DFT results

C6H4F8N2O6 (#2), -1.5% strain along the [100] axis, no transverse cell relaxation; r2SCAN+rVV10; calculated smallest direct gap 4.813 eV
MoReIrGe (F-43m); PET-OMat-S (machine-learned potential); volume 15.2 Å³ per atom